At the r2SCAN+rVV10//rev-vdW-DF2 level, the reaction 21 AlH3(N(CH3)3)(g) + 2 RhF6(g) → Rh2Al9(s) + 12 AlF(g) + 21 N(CH3)3(g) + 63/2 H2(g) (remark: this method missed its lab check, putting depositions too far uphill) shows a reaction energy without zero-point or thermal corrections of -14.05 eV, a reaction free energy at 200 °C with each gas at 1 bar of -41.25 eV, a reaction free energy at 300 °C with each gas at 1 bar of -46.52 eV and a reaction free energy at 400 °C with each gas at 1 bar of -51.82 eV. At the rev-vdW-DF2 level, the reaction Co(EtCp)2(g) + Si2H6(g) → CoSi2(s) + 2 cyclo[C(CHCH3)CHCHCHCH](g) + 4 H2(g) (remark: this method missed its lab check, putting depositions too far uphill) shows a reaction energy without zero-point or thermal corrections of 0.12 eV, a reaction free energy at 200 °C with each gas at 1 bar of -2.63 eV, a reaction free energy at 300 °C with each gas at 1 bar of -3.11 eV and a reaction free energy at 400 °C with each gas at 1 bar of -3.61 eV. According to r2SCAN+rVV10//rev-vdW-DF2, the reaction 1/2 [NiCl2]2(g) + 2 SiH2I2(g) → NiSi(s) + SiCl2(g) + 2 H2(g) + 2 I2(g) (remark: this method missed its lab check, putting depositions too far uphill) has a reaction energy without zero-point or thermal corrections of 1.42 eV, a reaction free energy at 200 °C with each gas at 1 bar of 0.10 eV, a reaction free energy at 300 °C with each gas at 1 bar of -0.14 eV and a reaction free energy at 400 °C with each gas at 1 bar of -0.39 eV. At the RPBE//rev-vdW-DF2 level, the reaction 5 Nb(CH3)3Cl2(g) + 3 SiCl4(g) + 37/2 H2(g) → Nb5Si3(s) + 15 CH4(g) + 22 HCl(g) (remark: this method missed its lab check, putting depositions too far uphill) shows a reaction energy without zero-point or thermal corrections of -4.44 eV, a reaction free energy at 200 °C with each gas at 1 bar of -9.25 eV, a reaction free energy at 300 °C with each gas at 1 bar of -10.50 eV and a reaction free energy at 400 °C with each gas at 1 bar of -11.69 eV. According to RPBE//rev-vdW-DF2, the reaction RuCp2(g) + 5 N2H4(g) → Ru(s) + 10 HCN(g) + 10 H2(g) (remark: this method missed its lab check, putting depositions too far uphill) has a reaction energy without zero-point or thermal corrections of 8.95 eV, a reaction free energy at 200 °C with each gas at 1 bar of -3.49 eV, a reaction free energy at 300 °C with each gas at 1 bar of -5.49 eV and a reaction free energy at 400 °C with each gas at 1 bar of -7.53 eV. At the rev-vdW-DF2 level, the Rh deposition reaction Rh(CH2CHCH2)3(g) + 15/2 HCHO(g) → Rh(s) + 9/2 C2H4(g) + 15/2 CO(g) + 6 H2(g) (remark: this method missed its lab check, putting depositions too far uphill) shows a reaction energy without zero-point or thermal corrections of 3.27 eV, a reaction free energy at 200 °C with each gas at 1 bar of -4.22 eV, a reaction free energy at 300 °C with each gas at 1 bar of -5.52 eV and a reaction free energy at 400 °C with each gas at 1 bar of -6.83 eV. According to optB88-vdW//rev-vdW-DF2, the reaction 2 Co(acac)2(g) + 1/2 Si2Cl6(g) + 31/2 H2(g) → Co2Si(s) + 10 C2H4(g) + 3 HCl(g) + 8 H2O(g) (acac: acetylacetonate) (remark: this method missed its lab check, putting depositions too far uphill) has a reaction energy without zero-point or thermal corrections of 2.39 eV, a reaction free energy at 200 °C with each gas at 1 bar of -0.12 eV, a reaction free energy at 300 °C with each gas at 1 bar of -0.99 eV and a reaction free energy at 400 °C with each gas at 1 bar of -1.79 eV. At the RPBE//rev-vdW-DF2 level, the reaction MoO2Cl2(g) + H2O(g) → Mo(s) + 3/2 O2(g) + 2 HCl(g) (remark: this method missed its lab check, putting depositions too far uphill) shows a reaction energy without zero-point or thermal corrections of 7.83 eV, a reaction free energy at 200 °C with each gas at 1 bar of 6.73 eV, a reaction free energy at 300 °C with each gas at 1 bar of 6.55 eV and a reaction free energy at 400 °C with each gas at 1 bar of 6.36 eV. At the RPBE//rev-vdW-DF2 level, the reaction 1/2 [RhCl(CO)2]2(g) + 3/2 [Al(CH3)2Cl]2(g) + 2 H2(g) → RhAl(s) + 2 Al(CH3)Cl2(g) + 2 CO(g) + 4 CH4(g) (remark: this method missed its lab check, putting depositions too far uphill) shows a reaction energy without zero-point or thermal corrections of -2.65 eV, a reaction free energy at 200 °C with each gas at 1 bar of -5.10 eV, a reaction free energy at 300 °C with each gas at 1 bar of -5.63 eV and a reaction free energy at 400 °C with each gas at 1 bar of -6.14 eV. According to rev-vdW-DF2, the reaction 2 RuAl(s) + AlH(CH3)2(g) → Ru2Al3(s) + 1/4 C(s) + 7/4 CH4(g) (remark: this method missed its lab check, putting depositions too far uphill) has a reaction energy without zero-point or thermal corrections of -2.38 eV, a reaction free energy at 200 °C with each gas at 1 bar of -2.33 eV, a reaction free energy at 300 °C with each gas at 1 bar of -2.35 eV and a reaction free energy at 400 °C with each gas at 1 bar of -2.35 eV. According to rev-vdW-DF2, the reaction Mo((CH3)3CN)2(N(CH3)2)2(g) + 2/3 Si3H8(g) → MoSi2(s) + 2 CH3C(CH2)CH3(g) + 2 CH3NCH2(g) + 14/3 H2(g) + N2(g) (remark: this method missed its lab check, putting depositions too far uphill) has a reaction energy without zero-point or thermal corrections of 2.05 eV, a reaction free energy at 200 °C with each gas at 1 bar of -3.87 eV, a reaction free energy at 300 °C with each gas at 1 bar of -4.92 eV and a reaction free energy at 400 °C with each gas at 1 bar of -5.98 eV. According to optB88-vdW//rev-vdW-DF2, the reaction RuH2(PF3)4(g) + SiH3N(CH3)2(g) → RuSi(s) + 4 PF3(g) + CH3NCH2(g) + 3 H2(g) (remark: this method missed its lab check, putting depositions too far uphill) has a reaction energy without zero-point or thermal corrections of 2.43 eV, a reaction free energy at 200 °C with each gas at 1 bar of -2.11 eV, a reaction free energy at 300 °C with each gas at 1 bar of -2.95 eV and a reaction free energy at 400 °C with each gas at 1 bar of -3.77 eV.